Computed values

Task: estimate the LAK on r2SCAN geometries result for an O atom (bonded to 2 In and 1 Zn; 3.65 Å from the defect) at an O vacancy (charge +2; the missing O was bonded to 2 In and 1 Zn; nearest metals Zn at 2.1 Å, In at 2.2 Å, In at 2.4 Å, Ga at 3.1 Å and Ga at 3.4 Å) in InGaZnO4 with an amorphous structure (remark: such values missed their lab check; a learned potential made the glass).
Answer: quadrupole coupling C_Q of ¹⁷O 3.69 MHz